Computed values

At the ωB97M-V/SMD//B3LYP-D4 level, the second transition state in the aqueous cleavage of the Ta-N bond of TaO(OH)2-NHTaO(OH)2 (a cluster model of the oxidised surface of a nitride of Ta) by HF with H3O⁺ (3 further explicit waters, etchant at 1 mol/L, its parts already together, a path on which the metal first binds the new group; at this point: Ta-N breaks) shows a bond order (Wiberg) of the Ta–N linkage to the departing fragment of 0.06, an IAO atomic charge at the Ta centre of 2.09 e and a q_IAO(leaving N) of -0.91 e.
At the ωB97M-V/SMD//B3LYP-D4 level, the second intermediate in the aqueous cleavage of the Ta-N bond of TaO(OH)2-NHTaO(OH)2 (a cluster model of the oxidised surface of a nitride of Ta) by H2O2 (keeping its O-O bond) (3 further explicit waters, etchant at 1 mol/L, a path on which the metal first binds the new group; at this point: with the bond whole and a new group other than water on the metal) shows a bond order (Wiberg) of the Ta–N linkage to the departing fragment of 0.37, an IAO atomic charge at the Ta centre of 1.95 e and a q_IAO(leaving N) of -0.95 e.